DFT results

Compound  Symmetry  Case  Theory  Result
Ru₂IrO₆  #14  -  r²SCAN  density 8.60 g/cm³; cohesive energy 5.20 eV/atom; states at Fermi level 0.415 per eV per atom
FeAl2  Fd-3m  -  r²SCAN  largest atomic moment 1.77 μB; magnetisation 0.00 T; size of the spin polarisation at Fermi level 0.00 %; lead of parallel spins over the best other order -157 meV per magnetic atom
CaNi₄O₆  #63  -  r²SCAN+U  volume 9.8 Å³ per atom
W₄MnSi₂  #67  -  r²SCAN  energy of formation -0.19 eV per atom
Na₂CrTcO₆  #14  -  r²SCAN+U  largest atomic moment 2.08 μB; magnetisation 0.00 T; lead of parallel spins over the best other order -145 meV per magnetic atom
Mn₂Ga₃  #83  -  r²SCAN  shear modulus 58 GPa; Young's modulus 144 GPa
Mn₂Ti₅N₈  #139  -  r²SCAN  net moment 0.47 μB per atom
YFe2SiC  Cmcm  -  r²SCAN  net moment 0.00 μB per atom
Nb₂Mn₃Be  #194  -  r²SCAN  bulk modulus 99 GPa
Ca₂MgP₂  #36  -  r²SCAN  volume 23.6 Å³ per atom
ZrSn₂O₄  #123  -  r²SCAN+rVV10  net moment 0.00 μB per atom
KTiTe₂  #8  (010) slab  r²SCAN+rVV10  surface energy 0.41 J/m²
AlGe  #123  -  r²SCAN  volume 19.2 Å³ per atom
HfInPo  #129  -  r²SCAN+rVV10  density 11.22 g/cm³; energy above competing phases 121 meV/atom; cohesive energy 4.26 eV/atom; states at Fermi level 0.48 per eV per atom
TcCCl₇  #38  -  r²SCAN+rVV10  net moment 0.00 μB per atom
AlSbF₈  #15  -  HSE  theoretical band gap 7.15 eV
Ga2Sn2O5  Pnma  -  r²SCAN+rVV10  volume 13.3 Å³ per atom
CaPtOF₂  #25  -  r²SCAN  density 7.14 g/cm³; energy above competing phases 99 meV/atom; cohesive energy 5.12 eV/atom; states at Fermi level 0.16 per eV per atom
Cr₂CN  #194  (10-12) slab  r²SCAN  work function 4.07 eV
MgThN₂  #166  (10-14) slab  r²SCAN  surface energy 0.67 J/m²
Lu₂SnO₄  #14  -  r²SCAN+rVV10  theoretical least direct gap 1.60 eV
Al₂Sn₃N₄  #156  -  r²SCAN+rVV10  energy of formation -0.65 eV per atom
La₂V₂Ge₃  #6  -  r²SCAN  energy of formation -0.68 eV per atom
ZrNO₄  #4  -  r²SCAN+rVV10  net moment 0.00 μB per atom
Sc3B4C  C2/m  (13-4) surface  r²SCAN  surface energy 2.11 J/m²
LaMnPd₆  #225  -  r²SCAN  bulk modulus 133 GPa
Zn₃NiS₅  #31  -  r²SCAN+rVV10  theoretical least direct gap 0.49 eV
Mg2MoSe3  P1  -  r²SCAN+rVV10  density 4.96 g/cm³; energy above competing phases 96 meV/atom; cohesive energy 4.03 eV/atom
ScNbOSe₃  #2  -  r²SCAN+rVV10  energy of formation -1.82 eV per atom
CoS2  P-3m1  (0001) surface, no spin  r²SCAN+rVV10  work function 6.41 eV
Bi₂NiS₄  #12  -  r²SCAN+rVV10  density 6.48 g/cm³; cohesive energy 3.62 eV/atom
Cu3Be2O5  P42/mmc  -  r²SCAN+U  shear modulus 52 GPa; Young's modulus 143 GPa